crystal	case	theory	remark	result
bilayer of H-WSTe (Te-W-S from the bottom) on MoSe2 with its upper layer shifted 7/12 of the cell's long diagonal from AbA AbA stacking	sites lettered from the bottom, anions in capitals, strained to a common lattice, AbA BcB is at 1/3	r2SCAN+rVV10	not checked against measurements	energy relative to AbA BcB stacking 1.27 meV per unit cell; interlayer gap Δz between the interfacial atomic planes 3.514 angstrom; electrostatic potential difference (vacuum above minus vacuum below) -1304.3 mV
parallel-stacked bilayer WS2 in AbA AbA registry	under +4% biaxial strain, stacking listed bottom to top, anions in uppercase	DFT (LDA)	not checked against measurements	energy relative to AbA BcB stacking 74.73 meV per unit cell; interlayer gap Δz between the interfacial atomic planes 3.664 angstrom